Computed values

Task: estimate the unimolecular rate theory on PBE0-D3(BJ) result for gaseous MoBr3 (at 10 Pa with 100 Pa N2 as the bath gas) (remark: the same calculation in ωB97M-V missed its lab check on main-group rates).
Answer: upper-limit log10 k_tot (k_tot in s⁻¹), single-step unimolecular dissociation, all channels, 100 °C -30.7, upper-limit log10 k_tot (k_tot in s⁻¹), single-step unimolecular dissociation, all channels, 200 °C -21.6, upper-limit log10 k_tot (k_tot in s⁻¹), single-step unimolecular dissociation, all channels, 300 °C -15.8 and upper-limit log10 k_tot (k_tot in s⁻¹), single-step unimolecular dissociation, all channels, 400 °C -11.8

Q: What does unimolecular rate theory on CCSD(T)//PBE0-D3(BJ) give for gaseous MoOI2 (at 10 Pa with 100 Pa N2 as the bath gas) (remark: the same calculation in ωB97M-V missed its lab check on main-group rates)?
A: The upper-limit log10 k_tot (k_tot in s⁻¹), single-step unimolecular dissociation, all channels, 100 °C is -28.2, the upper-limit log10 k_tot (k_tot in s⁻¹), single-step unimolecular dissociation, all channels, 200 °C is -19.7, the upper-limit log10 k_tot (k_tot in s⁻¹), single-step unimolecular dissociation, all channels, 300 °C is -14.3 and the upper-limit log10 k_tot (k_tot in s⁻¹), single-step unimolecular dissociation, all channels, 400 °C is -10.5.

Task: estimate the unimolecular rate theory on PBE0-D3(BJ) result for gaseous NbF4 (at 10 Pa with 100 Pa N2 as the bath gas) (remark: the same calculation in ωB97M-V missed its lab check on main-group rates; a ground state's spin is unsure).
Answer: upper-limit log10 k_tot (k_tot in s⁻¹), single-step unimolecular dissociation, all channels, 100 °C -58.6, upper-limit log10 k_tot (k_tot in s⁻¹), single-step unimolecular dissociation, all channels, 200 °C -42.7, upper-limit log10 k_tot (k_tot in s⁻¹), single-step unimolecular dissociation, all channels, 300 °C -32.4 and upper-limit log10 k_tot (k_tot in s⁻¹), single-step unimolecular dissociation, all channels, 400 °C -25.3

Task: estimate the unimolecular rate theory on r2SCAN-D4//PBE0-D3(BJ) result for gaseous Al(MeCp)I2 (at 10 Pa with 100 Pa N2 as the bath gas) (remark: the same calculation in ωB97M-V missed its lab check on main-group rates).
Answer: upper-limit log10 k_tot (k_tot in s⁻¹), single-step unimolecular dissociation, all channels, 100 °C -14.0, upper-limit log10 k_tot (k_tot in s⁻¹), single-step unimolecular dissociation, all channels, 200 °C -8.3, upper-limit log10 k_tot (k_tot in s⁻¹), single-step unimolecular dissociation, all channels, 300 °C -4.7, upper-limit log10 k_tot (k_tot in s⁻¹), single-step unimolecular dissociation, all channels, 400 °C -2.0 and temperature where the upper bound to the summed rate of one-step unimolecular decomposition pathways equals 0.01 s⁻¹ 400 °C

Q: What does unimolecular rate theory on ωB97M-V//PBE0-D3(BJ) give for gaseous HfF3 (at 10 Pa with 100 Pa N2 as the bath gas) (remark: this method missed its lab check on main-group rates)?
A: The upper-limit log10 k_tot (k_tot in s⁻¹), single-step unimolecular dissociation, all channels, 100 °C is -74.1, the upper-limit log10 k_tot (k_tot in s⁻¹), single-step unimolecular dissociation, all channels, 200 °C is -55.6, the upper-limit log10 k_tot (k_tot in s⁻¹), single-step unimolecular dissociation, all channels, 300 °C is -43.6 and the upper-limit log10 k_tot (k_tot in s⁻¹), single-step unimolecular dissociation, all channels, 400 °C is -35.2.

Q: What does unimolecular rate theory on PBE0-D3(BJ) give for gaseous CHCOH (at 10 Pa with 100 Pa N2 as the bath gas) (remark: the same calculation in ωB97M-V missed its lab check on main-group rates; faster routes may be missing)?
A: The upper-limit log10 k_tot (k_tot in s⁻¹), single-step unimolecular dissociation, all channels, 100 °C is -25.0, the upper-limit log10 k_tot (k_tot in s⁻¹), single-step unimolecular dissociation, all channels, 200 °C is -17.1, the upper-limit log10 k_tot (k_tot in s⁻¹), single-step unimolecular dissociation, all channels, 300 °C is -12.0, the upper-limit log10 k_tot (k_tot in s⁻¹), single-step unimolecular dissociation, all channels, 400 °C is -8.5 and the temperature where the upper bound to the summed rate of one-step unimolecular decomposition pathways equals 0.01 s⁻¹ is 735 °C.

Q: What does unimolecular rate theory on ωB97M(2)//PBE0-D3(BJ) give for gaseous MoCl3 (at 10 Pa with 100 Pa N2 as the bath gas) (remark: the same calculation in ωB97M-V missed its lab check on main-group rates)?
A: The upper-limit log10 k_tot (k_tot in s⁻¹), single-step unimolecular dissociation, all channels, 100 °C is -39.6, the upper-limit log10 k_tot (k_tot in s⁻¹), single-step unimolecular dissociation, all channels, 200 °C is -28.6, the upper-limit log10 k_tot (k_tot in s⁻¹), single-step unimolecular dissociation, all channels, 300 °C is -21.5 and the upper-limit log10 k_tot (k_tot in s⁻¹), single-step unimolecular dissociation, all channels, 400 °C is -16.5.

Task: estimate the unimolecular rate theory on PBE0-D3(BJ) result for gaseous WO2Br2 (10 Pa in 100 Pa of N2) (remark: the same calculation in ωB97M-V missed its lab check on main-group rates).
Answer: upper-limit log10 k_tot (k_tot in s⁻¹), single-step unimolecular dissociation, all channels, 100 °C -36.5, upper-limit log10 k_tot (k_tot in s⁻¹), single-step unimolecular dissociation, all channels, 200 °C -25.6, upper-limit log10 k_tot (k_tot in s⁻¹), single-step unimolecular dissociation, all channels, 300 °C -18.7 and upper-limit log10 k_tot (k_tot in s⁻¹), single-step unimolecular dissociation, all channels, 400 °C -13.9

Task: estimate the unimolecular rate theory on ωB97M-V//PBE0-D3(BJ) result for gaseous Pt(PF3)4 (10 Pa in 100 Pa of N2) (remark: this method missed its lab check on main-group rates).
Answer: upper-limit log10 k_tot (k_tot in s⁻¹), single-step unimolecular dissociation, all channels, 100 °C 4.9, upper-limit log10 k_tot (k_tot in s⁻¹), single-step unimolecular dissociation, all channels, 200 °C 6.3, upper-limit log10 k_tot (k_tot in s⁻¹), single-step unimolecular dissociation, all channels, 300 °C 6.7 and upper-limit log10 k_tot (k_tot in s⁻¹), single-step unimolecular dissociation, all channels, 400 °C 6.8

Q: What does unimolecular rate theory on PBE0-D3(BJ) give for gaseous AlF2I (at 10 Pa with 100 Pa N2 as the bath gas) (remark: the same calculation in ωB97M-V missed its lab check on main-group rates)?
A: The upper-limit log10 k_tot (k_tot in s⁻¹), single-step unimolecular dissociation, all channels, 100 °C is -32.2, the upper-limit log10 k_tot (k_tot in s⁻¹), single-step unimolecular dissociation, all channels, 200 °C is -22.8, the upper-limit log10 k_tot (k_tot in s⁻¹), single-step unimolecular dissociation, all channels, 300 °C is -16.8 and the upper-limit log10 k_tot (k_tot in s⁻¹), single-step unimolecular dissociation, all channels, 400 °C is -12.6.

Q: What does unimolecular rate theory on ωB97M-V//PBE0-D3(BJ) give for gaseous CH3NHCH2CH2N(CH3)CH3 (10 Pa in 100 Pa of N2) (remark: this method missed its lab check on main-group rates)?
A: The upper-limit log10 k_tot (k_tot in s⁻¹), single-step unimolecular dissociation, all channels, 100 °C is -20.9, the upper-limit log10 k_tot (k_tot in s⁻¹), single-step unimolecular dissociation, all channels, 200 °C is -12.1, the upper-limit log10 k_tot (k_tot in s⁻¹), single-step unimolecular dissociation, all channels, 300 °C is -6.3, the upper-limit log10 k_tot (k_tot in s⁻¹), single-step unimolecular dissociation, all channels, 400 °C is -2.3 and the temperature where the upper bound to the summed rate of one-step unimolecular decomposition pathways equals 0.01 s⁻¹ is 410 °C.

Q: What does unimolecular rate theory on ωB97M-V//PBE0-D3(BJ) give for gaseous Al(CH3)3 (at 10 Pa with 100 Pa N2 as the bath gas) (remark: this method missed its lab check on main-group rates)?
A: The upper-limit log10 k_tot (k_tot in s⁻¹), single-step unimolecular dissociation, all channels, 100 °C is -32.1, the upper-limit log10 k_tot (k_tot in s⁻¹), single-step unimolecular dissociation, all channels, 200 °C is -21.6, the upper-limit log10 k_tot (k_tot in s⁻¹), single-step unimolecular dissociation, all channels, 300 °C is -14.8, the upper-limit log10 k_tot (k_tot in s⁻¹), single-step unimolecular dissociation, all channels, 400 °C is -10.0 and the temperature where the upper bound to the summed rate of one-step unimolecular decomposition pathways equals 0.01 s⁻¹ is 675 °C.

Task: estimate the unimolecular rate theory on ωB97M(2)//PBE0-D3(BJ) result for gaseous Al(MeCp) (at 10 Pa with 100 Pa N2 as the bath gas) (remark: the same calculation in ωB97M-V missed its lab check on main-group rates).
Answer: upper-limit log10 k_tot (k_tot in s⁻¹), single-step unimolecular dissociation, all channels, 100 °C -37.6, upper-limit log10 k_tot (k_tot in s⁻¹), single-step unimolecular dissociation, all channels, 200 °C -26.0, upper-limit log10 k_tot (k_tot in s⁻¹), single-step unimolecular dissociation, all channels, 300 °C -18.4, upper-limit log10 k_tot (k_tot in s⁻¹), single-step unimolecular dissociation, all channels, 400 °C -13.1 and temperature where the upper bound to the summed rate of one-step unimolecular decomposition pathways equals 0.01 s⁻¹ 785 °C

Q: What does unimolecular rate theory on ωB97M(2)//PBE0-D3(BJ) give for gaseous PtCl2(CO)2 (at 10 Pa with 100 Pa N2 as the bath gas) (remark: the same calculation in ωB97M-V missed its lab check on main-group rates)?
A: The upper-limit log10 k_tot (k_tot in s⁻¹), single-step unimolecular dissociation, all channels, 100 °C is -7.2, the upper-limit log10 k_tot (k_tot in s⁻¹), single-step unimolecular dissociation, all channels, 200 °C is -2.8, the upper-limit log10 k_tot (k_tot in s⁻¹), single-step unimolecular dissociation, all channels, 300 °C is 0.0, the upper-limit log10 k_tot (k_tot in s⁻¹), single-step unimolecular dissociation, all channels, 400 °C is 1.8 and the temperature where the upper bound to the summed rate of one-step unimolecular decomposition pathways equals 0.01 s⁻¹ is 225 °C.